1. adsorbed N2H4 on bare Ir(111), adsorbed without dissociation, 0.98/nm²: rev-vdW-DF2 shortest bond from adsorbate N to surface Ir 2.15 Å